Calculated properties

| crystal | method | remark | 0 K thermochemical threshold energy [eV] |
|---|---|---|---|
| the gas-phase dissociative electron attachment e⁻ + WF5 → WF4 + F⁻ | B2GP-PLYP-D3(BJ)//ωB97X-D3(BJ) | not checked against measurements | 1.29 |